Simulation summary

## 4H-carborundum, Fe_{Si}, 4H polytype, charge +2, spin 1, on the hexagonal site of Si, about C3v symmetry, nucleus: Si with 4 C at 1.87 to 1.92 Å, 3.11 Å from the atom with the most spin, mean of 9 alike
r²SCAN on HSE06 geometries results
remark: may be spin-contaminated
atomic spin population (Voronoi partitioning): 0.013 electrons

## gaseous NiPr⁺, rearranged, cation of: isopropylnitrene
ωB97M-V//ωB97X-D3(BJ) results
spin degeneracy of the electronic ground state: 2

## gaseous BH2(NH3), name: amminedihydridoboron
ωB97X-D3(BJ) results
center-to-ligand B-H separation: 1.201 Å
internuclear separation R(B–N): 1.625 Å
angle subtended at B by two H atoms: 124 °
θ_H-B-N: 110 °

## a free-standing (100) film of 3 cation layers cut from body-centred tetragonal (P42/mnm) AlN, indexed on a 5.3 × 5.3 × 3.1 Å cell, bare
r²SCAN+rVV10 results
remark: not checked against measurements
surface stress component parallel to the 3.10 Å lattice vector (positive = tensile): -3.15 N/m
surface stress f_⊥ (perpendicular to the 3.10 Å cell edge, positive for tension): -3.58 N/m
absolute shear surface stress along the 3.10 Å lattice vector: 0.00 N/m

## gaseous CF2Br2, name: dibromodifluoromethane
r²SCAN-D4//ωB97X-D3(BJ) results
adiabatic ionization energy: 10.33 eV

## underdense amorphous InGaZnO4 of density 4.75 g/cm³, O atom (bonded to 1 In and 2 Ga at 1.86 to 2.23 Å), undefected host, quenched structure no. 5
r²SCAN results
remark: such values missed their lab check; a learned potential made the glass
¹⁷O C_Q: 4.80 MHz
η (EFG): 0.48

## dehydrated amorphous SiO2 with strained, exposed Si sites and 1.4 free OH/nm², surface O atom (bonded to Si, and to Si of the adsorbate; 0.4 Å below the adsorbate-free surface's top heavy atom) beside reacted SiH4 (split into SiH3 (on O) and H (on Si)), coverage 0.69 × 10¹⁴ cm⁻²
PBEsol ΔSCF on r²SCAN+rVV10 geometries results
remark: its lab check passed, but had no case like this; one small patch, and a learned potential made the glass; the surface is metastable, as it has a lower form; other products may be lower
O 1s binding energy (referenced to the vacuum level of the adsorbate-free surface, calibrated to one measured line): 538.27 eV
O 1s binding energy shift relative to the substrate peak: 0.10 eV

## CoCl2(10-14), reaction Co(DME)* + 2 Cl* → Co vacancy + CoCl2(DME)(g) (DME = 1,2-dimethoxyethane) at a top Co atom (originally bonded to 5 Cl), surface unit cell of 1.49 nm²
ωB97M-V//r²SCAN+rVV10 results
remark: not checked against measurements
energy to desorb the etch product: 2.81 eV